Computed values

Task: estimate the r²SCAN result for an O vacancy near the interface of monoclinic HfO2(001) on amorphous SiO2 (4.8 Å into the amorphous SiO2 from interface 1, at a site bonded to 2 Si) (remark: one site in one model; a metastable level in HSE06; the same calculation in HSE06 missed its lab check).
Answer: +2/+1 transition energy with respect to the valence-band top of monoclinic HfO<sub>2</sub> 0.95 eV and +1/0 transition energy with respect to the valence-band top of monoclinic HfO<sub>2</sub> 0.51 eV